First-principles data

We ran GLLB-SC on B3 BeSe ((111)-plane biaxial strain: -2%) and found that its reciprocal of the direction-averaged inverse hole effective mass is 0.382 m₀. When Ga5N2P2As in C2, no. 5 (C2 ordering) is calculated with DFT (r2SCAN), the reciprocal of the direction-averaged inverse hole effective mass is 0.235 m₀ and the energy difference ΔE with respect to the Imm2 ordered configuration is -2.059 meV/atom. We ran hybrid DFT (HSE06) on SnSc4Sb2Se in I-42m, no. 121 (remark: doubtful) and found that its reciprocal of the direction-averaged inverse hole effective mass is 1.050 m₀. We ran rev-vdW-DF2 on Ge3Cl2Br4 in P-3m1, no. 164 ((0001)-plane biaxial strain: +1.2%) (remark: doubtful) and found that its reciprocal of the direction-averaged inverse hole effective mass is 1.168 m₀. When NbAlPb2O6 in Fm-3m, no. 225 (fixed Ba2AlNbO6 cell) is calculated with DFT (PBEsol), the reciprocal of the direction-averaged inverse hole effective mass is 0.443 m₀, the modulus of rigidity (Hill average) is 81.69 GPa, the VRH-averaged elastic modulus E is 207.9 GPa, the C11 is 232.5 GPa and the C12 is 112.2 GPa. We ran PBEsol+D3(BJ) on pyrite-type GeN2 in Pa-3, no. 205 (remark: doubtful) and found that its reciprocal of the direction-averaged inverse hole effective mass is 0.468 m₀. We ran PBEsol+SOC on BaMgO2 in P4/nmm (remark: doubtful) and found that its reciprocal of the direction-averaged inverse hole effective mass is 1.426 m₀. When Rb2KAu3Bi2 in R-3m (+4.5% shear strain between [0001] and [11-20]) is calculated with DFT (r2SCAN), the reciprocal of the direction-averaged inverse hole effective mass is 0.356 m₀, the energy difference ΔE with respect to the unstrained lattice is 1.663 meV/atom and the shear stress τ is 0.352 GPa. We ran HSE06+D3(BJ) on C18H14O2S2 in P-1 (at 4 GPa) (remark: doubtful) and found that its reciprocal of the direction-averaged inverse hole effective mass is 1.247 m₀. We ran rVV10 on CH7N7O4 in Pc, no. 7 (remark: doubtful) and found that its reciprocal of the direction-averaged inverse hole effective mass is 4.511 m₀. When Al4ScYN6 in Pm, no. 6 (+2.4% strain along [001], no Poisson relaxation) is calculated with DFT (PBEsol), the reciprocal of the direction-averaged inverse hole effective mass is 0.455 m₀, the energy difference ΔE with respect to the unstrained lattice is 8.303 meV/atom and the uniaxial tensile stress (negative in compression) is 11.06 GPa. When MgSiCl6 in R-3, no. 148 is calculated with DFT (r2SCAN) (remark: doubtful), the reciprocal of the direction-averaged inverse hole effective mass is 1.130 m₀. We ran DFT (PBEsol) on RuMg2H6 in Fm-3m, no. 225 (under an applied pressure of 3 GPa) (remark: doubtful) and found that its reciprocal of the direction-averaged inverse hole effective mass is 8.423 m₀. When rhombohedral double perovskite TaBiBa2O6 is calculated with v2-sregTM (remark: doubtful), the reciprocal of the direction-averaged inverse hole effective mass is 0.417 m₀. When PF4 in P1, no. 1 (fixed AsF4 cell) is calculated with r²SCAN+D3(BJ) (remark: doubtful), the reciprocal of the direction-averaged inverse hole effective mass is 6.046 m₀. When AgBaPTe4 in I-4, no. 82 is calculated with DFT (PBEsol), the reciprocal of the direction-averaged inverse hole effective mass is 0.399 m₀.